Crystal & Symmetry & System & Method & Result \\
\hline
Ti$_{3}$Zr$_{3}$CN$_{2}$ & P31m & SL with (m, n) = (1, 1) & HISS & density of states within about 0.4 eV of the Fermi level 0.327 states/eV per atom; spin polarisation near the Fermi level -0.17 %; largest spin moment on one atom 0.423 μB \\
SnPbTeSe & Pm & SL with (m, n) = (1, 1) & MN15 & computed band gap 1.8 eV \\